First-principles data

According to r2SCAN+rVV10, Rb3YU2Te6 (#12) has a site-resolved magnetic moment (U) of 2.83 μB. At the DFT-r2SCAN level, CaLa4Pt4 (#87) shows a mean Bader effective charge Q_B of Ca of 1.29 e, a mean Bader effective charge Q_B of La of 1.44 e and a mean Bader effective charge Q_B of Pt of -1.77 e. According to DFT-r2SCAN, ScRu3Sn2 (#164) has a reflectance dip wavelength of 430 nm and a reflectivity at the dip wavelength of 43 %. At the r2SCAN+rVV10 level, BaAsS2 (C2) shows an average QTAIM atomic volume of Ba of 27.8 Å³, an average QTAIM atomic volume of As of 24.2 Å³ and an average QTAIM atomic volume of S of 29.3 Å³. According to DFT-r2SCAN, Sr2Pt6GeP (#59) has a mean interband ε″ (800–2500 nm) of 39. At the r2SCAN+U+rVV10 level, Tl2VBr4Cl2 (#12) shows an E_f of -1.0 eV/atom. At the DFT-r2SCAN level, TiNbRhIr (#119) shows a C_abs/V of a small sphere in water (400–700 nm) of 8.8 μm²/μm³ and a C_abs/V of a small sphere in water (700–1350 nm) of 5.5 μm²/μm³. At the r2SCAN+rVV10 level, Ba2AgAu3Bi4 (#115) shows a V/N of 29 A^3/atom. At the DFT-r2SCAN level, TaCoGe (#62) shows a C11 of 364 GPa, a C12 of 173 GPa, a C13 of 148 GPa, a C22 of 336 GPa, a C23 of 185 GPa and a C33 of 385 GPa. According to DFT-r2SCAN, ScNi6Si6 (#191) has a mean Bader effective charge Q_B of Sc of 1.51 e, a mean Bader effective charge Q_B of Ni of -0.40 e and a mean Bader effective charge Q_B of Si of 0.15 e. At the DFT-r2SCAN level, Mg2HfS4 (#91) shows a V/N of 21 A^3/atom. According to DFT-r2SCAN, MnPd8Al2 (C2/m) has a C44 of 60.9 GPa, a C55 of 28.6 GPa, a C66 of 75.5 GPa, a C15 of -18.8 GPa, a C25 of 15.4 GPa and a C35 of 8.6 GPa. According to DFT-r2SCAN, recoil-free γ-ray resonance absorption by antimony-121 in Sc2CoSb (#11) has an antimony isomer shift referenced to InSb of 1.76 mm/s, an antimony nuclear quadrupole coupling e²Qq of -3.78 mm/s, a Sb-site V_zz of 8.63 ×10²¹ V/m² and a η_Q(Sb) of 0.23. At the r2SCAN+rVV10 level, TlCu2AlTe4 (I-42m) shows a shortest Cu–Te distance of 2.57 Å, a shortest Al–Te distance of 2.63 Å and a shortest Tl–Te distance of 2.88 Å. According to DFT-r2SCAN, cesium gadolinium sulfate (#147) has a 3p orbital population per S atom (occupied states) of 1.2, a normalized first moment of the occupied S 3p projected density of states about the VBM of -5.83 eV, a 2p orbital population per O atom (occupied states) of 4.9 and a normalized first moment of the occupied O 2p projected density of states about the VBM of -2.49 eV. According to r2SCAN+rVV10, Ca2ScZrSb4 (P2/m) has a Sc-site V_zz of -0.65 ×10²¹ V/m², a η_Q(Sc) of 0.65, a Sc NQCC (absolute value) of 3.48 MHz, a Sc NQR frequency ν_NQR (highest line) of 0.712 MHz, a Zr-site V_zz of 1.51 ×10²¹ V/m² and a η_Q(Zr) of 0.95. According to DFT-r2SCAN, V6Cr3Mn (#11) has a largest sphere-integrated spin magnetic moment of 2.12 μB. At the r2SCAN+rVV10 level, demicheleite-(Br) (bismuth sulfide bromide) (#62) shows an effective mass of electrons of 0.50 m₀. According to DFT-r2SCAN, Ca3Pd2Sn4 (C2/m) has a reflectance dip wavelength of 600 nm and a reflectivity at the dip wavelength of 46 %. At the DFT-r2SCAN level, ordered Mg0.5Hg0.5S (#156) shows an E(VB) − E(VB−1) of 0.00 eV. According to DFT-r2SCAN, Y2Ni4Ge3Sb (#115) has a shear modulus of 45.2 GPa, an E of 121 GPa, a ν of 0.34, a density of 7.51 g/cm^3, an inverse volume compressibility of 125 GPa and a universal elastic anisotropy (A_U) of 0.10. According to r2SCAN+rVV10, Cs2Hg3Cl8 (C2/m) has a hole effective mass along b of 1.6 m₀, an effective hole mass along the crystallographic c axis of 6.1 m₀ and an effective mass of holes normal to the (100) plane of 25 m₀. At the DFT-r2SCAN level, SrIrAs (P213) shows a D(E_F) with spin-orbit interaction of 0.21 per eV per atom. According to r2SCAN+rVV10, TlBiSeCl2 (#63) has an E_f of -0.9 eV/atom. At the r2SCAN+rVV10 level, Cs2TiP2 (#72) shows a computed minimum direct energy gap of 0.60 eV. According to DFT-r2SCAN, LaPt5Si3 (#63) has an unscreened Drude plasma energy of 3.15 eV, a smallest principal Drude plasma energy ħω_p of 2.57 eV, a lowest plasmon energy of 16.02 eV, a solar absorptivity of the opaque material of 48 %, a luminous transmittance T_lum for a 10 nm thin film of 29 % and a spectral extent of optical hyperbolicity of 0.00 eV. At the DFT-r2SCAN level, La2Fe2Ga2C (C2/m) shows a mean Bader effective charge Q_B of La of 1.51 e, a mean Bader effective charge Q_B of Fe of 0.02 e, a mean Bader effective charge Q_B of Ga of -0.79 e and a mean Bader effective charge Q_B of C of -1.48 e. At the DFT-r2SCAN level, TaNiRh2 (#123) shows a bulk elastic modulus of 266 GPa. According to DFT-r2SCAN, KTeOF3 (P42/n) has a formation energy relative to the convex hull of 0.0 meV/atom, a cohesive energy per atom of 3.73 eV/atom, a density of 3.97 g/cm^3 and a DFT+SOC formation energy of -2.285 eV/atom. According to DFT-r2SCAN, Ca8RhAg2 (C2/m) has an ε_2^inter(3 eV) of 3.4 and an ε_2^inter(5 eV) of 2.3. At the DFT-r2SCAN level, 6H-perovskite NaBa3Ir2O9 shows a bulk elastic modulus of 91 GPa. According to r2SCAN+U, BaCuFeF7 (#5) has a hole effective mass along b of 7.1 m₀ and an effective hole mass along the crystallographic c axis of 14 m₀.